Task: estimate the r²SCAN result for tetragonal AgMgY2 [P4/mmm].
Answer: E_f -0.22 eV/atom

Q: What does PET-OMAD-S+D3(BJ) (machine-learned potential) give for rhombohedral ordered RhAsSe0.75S0.25 [R3]?
A: The E_f is -0.65 eV/atom.

Q: What does DFT-LDA give for Cs5H3F2 [C2/m] (remark: doubtful: it includes the strain energy of another functional's geometry)?
A: The E_f is -1.29 eV/atom.

Task: estimate the SevenNet-0 (machine-learned potential) result for tetragonal Al3Au4 [I4/mmm].
Answer: E_f -0.34 eV/atom

Task: estimate the GGA-PBEsol result for tetragonal Br5ClRb2Te [I4].
Answer: E_f -1.22 eV/atom

Task: estimate the r²SCAN result for WMo [P21/m].
Answer: E_f 0.00 eV/atom

Q: What does r2SCAN+SOC give for orthorhombic Hf3InIr6Mg2 [Immm] (remark: doubtful: it includes the strain energy of another functional's geometry)?
A: The E_f is -0.82 eV/atom.

Task: estimate the MS2 result for hexagonal AuC2Ti4Zn [P-6m2].
Answer: E_f -0.64 eV/atom

Task: estimate the HSE result for Au5Cu [P4/mmm].
Answer: E_f -0.04 eV/atom

Q: What does PET-OMat-S (machine-learned potential) give for tetragonal AlAuTe4Zn2 [I-42m]?
A: The E_f is -0.39 eV/atom.

Q: What does vdW-DF-cx give for trigonal AlAsGa2N2 [P3m1]?
A: The E_f is -0.42 eV/atom.

Q: What does GGA-PBEsol give for rhombohedral AsO3Y [R3m]?
A: The E_f is -2.45 eV/atom.